First-principles data

The reaction pyrrole → NC4H4* + H* (by N-H scission, opening one of the surface's Si-O bonds) on methylated amorphous SiO<sub>2</sub> with 2.8 × 10¹⁴ Si-CH<sub>3</sub>/cm² and 1.4 × 10¹⁴ OH/cm² (SiOCH model) (supercell area 1.45 nm², p<sub>gas</sub> = 10 Pa) was studied in transition-state theory on optB88-vdW//r2SCAN+rVV10 (remark: r2SCAN+rVV10 missed its lab check on sticking probabilities; one patch of a glass that a learned potential made; the product can fall back, so it assumes a further step that takes 1 s; the slab may have a lower form; with estimated vibrations), where its log10 of the net rate per site in s⁻¹, ignoring competing reactions (150 °C) equals -25.1, its log10 of the net rate per site in s⁻¹, ignoring competing reactions (250 °C) equals -22.8, its log10 of the net rate per site in s⁻¹, ignoring competing reactions (350 °C) equals -21.3 and its log10 of the net rate per site in s⁻¹, ignoring competing reactions (450 °C) equals -20.2.

Within r²SCAN, a Zn atom (bonded to 4 O; 3.19 Å from the defect) at interstitial H (charge -1; as a hydroxyl; nearest metals Zn at 2.2 Å, Zn at 2.3 Å, In at 2.5 Å, In at 2.6 Å and In at 2.7 Å) in amorphous InGaZnO4 (cooled at 270 K/ps) (remark: not checked against measurements; a learned potential made the glass; metals trap two of the electrons, and in HSE06 such forms are almost never as stable as charge +1; includes a lasting rearrangement of the glass; without the cell's charged background, about 0.2 eV higher per unit of positive charge; with the core hole its sign may differ) is found to have an initial-state Zn 1s binding-energy shift (relative to its element's mean in the defect-free film) of 0.12 eV and an initial-state Zn 1s binding-energy shift (relative to the same atom without the defect) of 0.11 eV.